Relaxed structures from a DFT study of O on As's site at the As core of the 90° Shockley partial in BAs (F-43m)

They can include metastable forms and reference structures, such as a clean host or a free molecule. Learned potentials proposed many of the starting structures, and made any amorphous part.

The defect in the dipole's cell (As287B288O, charge +1, net moment 0.5 μB), relaxed in r2SCAN:
576
Lattice="16.5858 -16.6472 0.0114 18.557 16.6472 -0.0169 0 0 13.5337" pbc="T T T"
As 17.327 -14.202 0.024
B 19.242 -13.494 0.025
As 13.284 -11.443 0.015
As 19.153 -11.421 0.017
B 15.238 -10.738 0.017
B 21.072 -10.701 0.013
As 9.281 -8.683 0.014
As 15.205 -8.654 0.012
As 21.043 -8.648 0.011
B 17.165 -7.964 0.011
As 17.185 -5.886 0.009
As 22.994 -5.92 0.013
B 7.258 -5.171 0.009
B 13.265 -5.175 0.006
B 19.151 -5.202 0.004
As 24.991 -3.236 0.036
As 30.626 -3.229 -0.002
As 7.189 -3.078 0.003
As 13.346 -3.086 0.006
B 3.212 -2.428 0.025
B 15.362 -2.415 0.002
As 15.577 -0.339 0.018
B 0.983 0.356 0.033
As 17.794 2.423 0.004
As 29.992 2.37 0.012
As 6.491 2.49 0.008
As 12.063 2.556 0.024
B 25.825 2.992 0.018
B 19.783 3.115 -0.004
B 31.935 3.125 0.009
B 14.001 3.177 0.008
As 25.849 5.12 0.007
As 14.077 5.227 0.012
As 19.89 5.191 0.002
B 27.838 5.838 0.001
B 16.02 5.902 0.006
B 21.873 5.871 0.001
As 10.255 7.979 0.007
As 16.053 7.963 0.01
As 21.906 7.959 0.004
B 12.197 8.628 0.029
B 17.994 8.659 0.004
B 23.875 8.651 0.008
As 17.975 10.732 0.005
As 23.859 10.75 0.003
B 14.11 11.369 0.008
B 19.913 11.433 0.002
As 19.832 13.51 0.002
B 15.928 14.178 -0.008
B 24.948 -5.279 0.062
B 26.922 -2.608 0.146
As 2.985 -0.336 0.065
B 6.742 0.395 0.079
As 12.198 10.662 0.058
B 11.604 0.571 0.295
As 27.213 -0.611 0.415
B 9.95 0.565 0.993
As 29.488 -0.562 1.547
As 9.325 2.542 1.528
B 10.282 -5.125 1.648
As 10.305 -3.006 1.588
B 20.492 0.334 1.647
B 7.365 5.967 1.649
As 14.405 -14.214 1.71
B 16.333 -13.5 1.714
As 16.236 -11.427 1.708
As 22.04 -11.396 1.696
B 12.256 -10.784 1.706
B 18.173 -10.73 1.707
As 12.237 -8.671 1.698
As 18.139 -8.657 1.703
As 23.934 -8.651 1.687
B 8.291 -7.967 1.707
B 14.213 -7.968 1.705
B 20.081 -7.962 1.702
B 25.879 -8.011 1.713
As 25.882 -5.989 1.738
As 14.233 -5.872 1.703
As 20.099 -5.897 1.699
As 8.291 -5.84 1.696
B 16.217 -5.193 1.7
B 22.05 -5.221 1.698
As 22.124 -3.155 1.682
As 4.239 -3.103 1.719
As 16.31 -3.112 1.695
B 29.705 -2.587 1.709
B 24.069 -2.497 1.691
B 6.198 -2.365 1.73
B 12.388 -2.352 1.679
B 18.309 -2.428 1.677
As 18.49 -0.354 1.678
As 24.242 -0.42 1.659
B 33.223 0.346 1.684
B 14.696 0.365 1.721
As 14.9 2.441 1.702
As 20.747 2.404 1.676
As 3.639 2.456 1.71
B 28.87 2.978 1.701
B 16.862 3.125 1.697
B 22.785 3.056 1.668
B 5.519 3.195 1.69
B 11.178 3.307 1.686
As 28.827 5.117 1.692
As 16.965 5.198 1.698
As 22.861 5.155 1.682
As 11.204 5.31 1.7
B 24.861 5.824 1.708
B 13.144 5.93 1.704
B 18.927 5.89 1.693
As 24.879 7.949 1.698
As 13.162 7.965 1.718
As 18.965 7.968 1.697
B 15.092 8.654 1.704
B 20.924 8.662 1.694
As 15.076 10.71 1.708
As 20.908 10.747 1.696
B 16.995 11.418 1.699
B 22.863 11.455 1.696
As 16.911 13.487 1.69
B 18.823 14.2 1.692
As 18.611 16.292 1.697
B 27.812 -5.332 1.775
As 27.811 -3.305 1.827
As 12.73 -0.279 1.767
B 3.961 0.376 1.77
As 26.738 2.304 1.766
As 6.03 -0.266 1.868
B 26.195 0.274 1.931
As 9.846 -0.236 3.028
B 9.406 -2.298 3.29
As 32.274 -0.384 3.346
B 23.303 0.304 3.319
B 30.233 0.308 3.319
B 8.351 3.279 3.252
As 8.33 5.3 3.321
As 17.33 -14.203 3.406
B 19.243 -13.49 3.409
As 13.281 -11.448 3.396
As 19.151 -11.423 3.4
B 15.236 -10.743 3.398
B 21.072 -10.719 3.394
As 9.28 -8.684 3.396
As 15.204 -8.659 3.395
As 21.039 -8.663 3.393
B 11.251 -7.954 3.385
B 17.163 -7.968 3.394
B 22.971 -7.98 3.383
As 17.183 -5.891 3.391
As 22.975 -5.942 3.392
As 11.259 -5.834 3.367
B 24.916 -5.318 3.408
B 13.255 -5.159 3.395
B 19.145 -5.202 3.388
B 7.309 -5.111 3.397
As 24.931 -3.301 3.371
As 30.641 -3.211 3.421
As 13.315 -3.062 3.401
As 19.228 -3.129 3.376
As 7.297 -2.973 3.393
B 3.192 -2.433 3.404
B 15.349 -2.407 3.393
B 21.188 -2.445 3.367
As 21.352 -0.371 3.356
As 2.967 -0.339 3.417
As 15.558 -0.333 3.433
B 0.99 0.357 3.394
B 11.789 0.398 3.443
B 17.568 0.351 3.397
As 17.8 2.424 3.385
As 23.715 2.361 3.396
As 29.964 2.382 3.376
As 12.025 2.487 3.377
As 6.469 2.558 3.397
B 13.976 3.141 3.392
B 19.792 3.113 3.373
B 31.925 3.117 3.378
As 25.843 5.123 3.427
As 14.064 5.207 3.395
As 19.895 5.193 3.38
B 27.839 5.835 3.393
B 16.012 5.89 3.391
B 21.88 5.874 3.375
B 10.251 5.97 3.387
As 10.253 7.991 3.406
As 16.047 7.956 3.395
As 21.915 7.969 3.38
B 12.198 8.632 3.413
B 17.989 8.654 3.39
B 23.891 8.669 3.387
As 12.193 10.662 3.439
As 17.971 10.728 3.391
As 23.887 10.783 3.383
B 14.104 11.381 3.408
B 19.907 11.427 3.387
As 19.819 13.503 3.386
B 15.935 14.18 3.385
B 26.826 -2.601 3.516
B 25.813 3.003 3.466
B 6.922 0.563 3.695
As 26.511 -0.597 3.804
B 8.568 0.556 4.404
As 24.22 -0.562 4.904
As 9.188 2.525 4.931
As 10.294 -3.005 5.039
B 24.017 -2.574 5.022
B 7.372 5.96 5.037
As 14.391 -14.217 5.091
B 16.326 -13.506 5.096
As 16.231 -11.43 5.093
As 22.038 -11.385 5.095
B 12.28 -10.75 5.088
B 18.17 -10.734 5.092
As 12.253 -8.654 5.078
As 18.134 -8.661 5.088
As 23.936 -8.647 5.074
B 8.29 -7.969 5.089
B 14.222 -7.959 5.085
B 20.075 -7.969 5.084
B 25.872 -7.978 5.103
As 14.24 -5.871 5.082
As 20.088 -5.908 5.082
As 25.871 -5.949 5.119
As 8.291 -5.845 5.085
B 27.809 -5.31 5.136
B 16.222 -5.193 5.082
B 22.031 -5.238 5.077
B 10.276 -5.126 5.065
As 22.081 -3.189 5.061
As 4.221 -3.121 5.087
As 16.308 -3.115 5.079
B 29.651 -2.509 5.097
B 6.158 -2.368 5.083
B 18.292 -2.424 5.069
B 12.342 -2.347 5.116
As 29.474 -0.415 5.057
As 18.494 -0.35 5.08
B 20.472 0.35 5.055
B 33.216 0.345 5.052
B 3.843 0.373 5.123
B 14.58 0.37 5.141
As 14.886 2.439 5.09
As 20.731 2.42 5.071
As 3.636 2.463 5.091
B 16.86 3.119 5.078
B 22.747 3.105 5.063
B 28.952 3.084 5.094
B 5.524 3.217 5.093
B 11.126 3.185 5.066
As 11.172 5.248 5.079
As 16.965 5.195 5.081
As 22.847 5.184 5.073
As 28.878 5.173 5.081
B 13.121 5.9 5.088
B 18.929 5.884 5.075
B 24.847 5.853 5.096
As 13.145 7.949 5.101
As 18.966 7.962 5.079
As 24.873 7.962 5.084
B 15.083 8.639 5.089
B 20.924 8.653 5.076
As 15.07 10.696 5.092
As 20.905 10.738 5.076
B 16.989 11.416 5.084
B 22.857 11.442 5.076
As 16.906 13.49 5.085
B 18.825 14.2 5.082
As 18.625 16.294 5.065
As 27.792 -3.281 5.172
As 5.796 -0.285 5.174
As 12.5 -0.257 5.24
As 26.984 2.344 5.158
B 27.523 0.303 5.32
As 8.674 -0.266 6.407
As 11.273 -5.855 6.749
As 24.948 -3.186 6.75
B 21.19 -2.443 6.746
B 9.138 -2.329 6.664
As 21.427 -0.373 6.711
B 23.472 0.332 6.663
B 30.404 0.3 6.721
As 23.751 2.386 6.722
B 8.348 3.264 6.665
As 8.32 5.294 6.726
As 17.328 -14.201 6.792
B 19.243 -13.492 6.792
As 13.286 -11.441 6.783
As 19.155 -11.418 6.785
B 15.239 -10.736 6.785
B 21.073 -10.697 6.781
As 9.282 -8.68 6.782
As 15.205 -8.653 6.781
As 21.045 -8.641 6.778
B 11.256 -7.964 6.767
B 17.165 -7.963 6.78
B 22.98 -7.951 6.767
As 17.185 -5.886 6.778
As 22.991 -5.903 6.775
B 7.258 -5.171 6.777
B 13.265 -5.175 6.773
B 19.15 -5.198 6.775
B 24.928 -5.23 6.801
As 30.595 -3.223 6.795
As 7.19 -3.078 6.77
As 13.346 -3.086 6.774
As 19.224 -3.125 6.762
B 3.212 -2.428 6.793
B 15.36 -2.415 6.771
As 32.346 -0.376 6.754
As 2.986 -0.335 6.834
As 15.576 -0.34 6.785
B 0.984 0.357 6.802
B 6.742 0.396 6.847
B 17.56 0.35 6.763
As 17.794 2.423 6.771
As 29.994 2.373 6.784
As 6.492 2.492 6.776
As 12.064 2.556 6.793
B 25.824 3.007 6.797
B 19.783 3.116 6.764
B 31.936 3.127 6.778
B 14.002 3.176 6.776
As 25.85 5.128 6.78
As 14.078 5.227 6.781
As 19.89 5.192 6.77
B 27.839 5.844 6.77
B 16.021 5.902 6.774
B 21.873 5.872 6.77
B 10.242 5.973 6.772
As 10.239 8.017 6.792
As 16.053 7.963 6.778
As 21.907 7.96 6.772
B 12.188 8.642 6.794
B 17.995 8.659 6.772
B 23.876 8.652 6.776
As 12.177 10.676 6.813
As 17.975 10.732 6.774
As 23.86 10.751 6.77
B 14.095 11.376 6.777
B 19.913 11.432 6.771
As 19.832 13.51 6.773
B 15.91 14.179 6.78
B 26.888 -2.591 6.878
B 11.605 0.571 7.063
As 27.206 -0.599 7.168
B 9.95 0.565 7.76
B 23.98 -2.384 8.269
As 29.468 -0.554 8.317
As 9.326 2.543 8.295
B 10.282 -5.125 8.415
As 22.13 -3.134 8.445
As 10.306 -3.006 8.356
B 12.389 -2.353 8.447
As 18.483 -0.353 8.45
As 24.223 -0.391 8.403
B 20.482 0.339 8.42
As 20.744 2.408 8.448
B 22.781 3.068 8.447
B 7.366 5.985 8.418
As 14.407 -14.212 8.479
B 16.336 -13.497 8.482
As 16.239 -11.423 8.476
As 22.044 -11.385 8.464
B 12.255 -10.784 8.473
B 18.177 -10.724 8.475
As 12.237 -8.671 8.465
As 18.145 -8.651 8.472
As 23.935 -8.625 8.458
B 8.291 -7.966 8.475
B 14.213 -7.968 8.472
B 20.089 -7.949 8.47
B 25.853 -7.933 8.509
As 14.232 -5.873 8.471
As 20.111 -5.885 8.47
As 25.846 -5.861 8.541
As 8.291 -5.839 8.463
B 27.801 -5.321 8.531
B 16.216 -5.193 8.47
B 22.062 -5.193 8.466
As 4.242 -3.102 8.486
As 16.302 -3.112 8.471
B 29.616 -2.581 8.512
B 6.2 -2.365 8.497
B 18.293 -2.427 8.459
As 12.73 -0.281 8.534
B 33.225 0.348 8.454
B 3.963 0.379 8.537
B 14.696 0.364 8.489
As 26.737 2.291 8.542
As 14.901 2.44 8.469
As 3.642 2.461 8.477
B 28.869 2.978 8.47
B 16.863 3.124 8.464
B 5.522 3.203 8.458
B 11.178 3.31 8.453
As 28.826 5.117 8.46
As 16.966 5.197 8.465
As 22.859 5.162 8.459
As 11.202 5.315 8.467
B 24.86 5.828 8.48
B 13.142 5.936 8.469
B 18.928 5.889 8.461
As 13.158 7.972 8.481
As 18.966 7.967 8.464
As 24.878 7.951 8.468
B 15.089 8.656 8.47
B 20.925 8.661 8.462
As 15.069 10.712 8.473
As 20.91 10.746 8.463
B 16.99 11.419 8.465
B 22.864 11.456 8.463
As 16.908 13.487 8.461
B 18.822 14.201 8.461
As 18.612 16.294 8.467
As 27.673 -3.313 8.622
As 6.031 -0.265 8.635
B 26.18 0.251 8.694
As 9.846 -0.236 9.794
B 8.351 3.282 10.017
As 11.258 -5.835 10.135
As 19.241 -3.131 10.149
B 21.21 -2.452 10.135
B 9.406 -2.298 10.057
As 21.352 -0.377 10.121
As 32.268 -0.383 10.111
B 23.301 0.283 10.08
B 30.225 0.309 10.084
As 29.964 2.382 10.143
As 12.026 2.484 10.14
B 19.791 3.113 10.144
B 31.925 3.117 10.145
As 19.895 5.193 10.15
As 8.33 5.306 10.085
B 21.88 5.874 10.149
B 10.249 5.98 10.148
As 19.824 13.504 10.15
B 15.921 14.18 10.146
As 17.335 -14.196 10.173
B 19.249 -13.481 10.175
As 13.281 -11.449 10.163
As 19.161 -11.409 10.167
B 15.236 -10.742 10.165
B 21.087 -10.695 10.161
As 9.279 -8.686 10.164
As 15.205 -8.658 10.162
As 21.063 -8.625 10.161
B 11.25 -7.955 10.152
B 17.164 -7.967 10.161
B 23.012 -7.919 10.153
As 17.186 -5.89 10.158
As 23.029 -5.841 10.171
B 13.254 -5.16 10.163
B 19.148 -5.201 10.157
B 7.309 -5.111 10.165
As 30.618 -3.212 10.182
As 13.313 -3.063 10.172
As 7.297 -2.973 10.159
B 3.195 -2.432 10.169
B 15.346 -2.408 10.167
As 2.97 -0.338 10.183
As 15.557 -0.333 10.203
B 0.994 0.361 10.16
B 11.789 0.397 10.209
B 17.567 0.351 10.168
As 23.716 2.346 10.17
As 17.799 2.424 10.155
As 6.47 2.561 10.163
B 25.81 2.993 10.235
B 13.976 3.141 10.157
As 25.843 5.118 10.195
As 14.064 5.208 10.159
B 27.837 5.832 10.16
B 16.013 5.889 10.156
As 10.248 8.008 10.167
As 16.048 7.955 10.158
As 21.915 7.969 10.151
B 12.195 8.639 10.178
B 17.99 8.654 10.156
B 23.891 8.67 10.155
As 12.186 10.669 10.202
As 17.971 10.727 10.155
As 23.887 10.784 10.151
B 14.097 11.381 10.172
B 19.908 11.427 10.153
B 24.972 -5.044 10.304
B 26.533 -2.791 10.392
B 6.923 0.564 10.461
O 25.129 -3.458 10.612
As 26.441 -0.693 10.564
B 8.568 0.557 11.169
As 24.233 -0.672 11.614
B 24.216 -2.768 11.697
As 9.189 2.524 11.695
As 12.25 -8.657 11.845
As 23.943 -8.64 11.84
As 14.24 -5.872 11.848
As 20.089 -5.912 11.849
B 16.222 -5.193 11.849
B 10.275 -5.127 11.832
As 22.173 -3.227 11.782
As 16.314 -3.116 11.848
As 10.293 -3.006 11.806
B 29.633 -2.512 11.847
B 6.158 -2.368 11.85
B 18.306 -2.427 11.837
As 18.5 -0.352 11.849
As 29.459 -0.424 11.815
B 20.48 0.342 11.823
B 33.216 0.346 11.814
As 20.733 2.413 11.84
B 16.859 3.12 11.845
B 22.751 3.086 11.836
B 11.127 3.181 11.826
As 11.175 5.241 11.834
As 16.964 5.196 11.848
As 22.85 5.173 11.844
As 28.872 5.163 11.847
B 18.928 5.885 11.843
B 7.373 5.964 11.8
As 18.965 7.963 11.845
B 20.924 8.654 11.844
As 20.905 10.739 11.843
B 16.991 11.416 11.846
B 22.857 11.443 11.842
As 16.913 13.49 11.839
B 18.83 14.201 11.84
As 18.626 16.295 11.828
As 14.392 -14.217 11.856
B 16.327 -13.505 11.862
As 16.233 -11.43 11.859
As 22.04 -11.381 11.861
B 12.277 -10.756 11.854
B 18.171 -10.732 11.858
As 18.137 -8.661 11.854
B 8.289 -7.97 11.856
B 14.22 -7.961 11.851
B 20.078 -7.968 11.851
B 25.875 -7.981 11.866
As 25.893 -5.952 11.911
As 8.29 -5.846 11.852
B 22.027 -5.252 11.851
B 27.828 -5.327 11.928
As 4.221 -3.12 11.853
B 12.34 -2.348 11.884
As 5.797 -0.285 11.94
B 3.844 0.375 11.889
B 14.579 0.37 11.908
As 26.978 2.309 11.912
As 14.885 2.44 11.857
As 3.638 2.465 11.857
B 28.944 3.069 11.858
B 5.525 3.22 11.859
B 24.847 5.85 11.862
B 13.122 5.899 11.851
As 13.148 7.948 11.863
As 24.873 7.96 11.85
B 15.086 8.637 11.851
As 15.073 10.692 11.852
As 27.774 -3.304 11.956
As 12.499 -0.258 12.007
B 27.495 0.244 12.069
As 8.674 -0.266 13.173
B 9.137 -2.329 13.431
B 23.496 0.249 13.421
B 8.348 3.26 13.428
B 11.255 -7.965 13.534
B 22.981 -7.964 13.535
As 11.272 -5.856 13.516
As 19.265 -3.13 13.514
B 21.266 -2.457 13.489
As 21.446 -0.389 13.472
As 32.346 -0.377 13.513
B 30.399 0.297 13.477
B 17.562 0.35 13.529
As 23.762 2.338 13.48
As 8.322 5.287 13.488
B 10.25 5.949 13.525
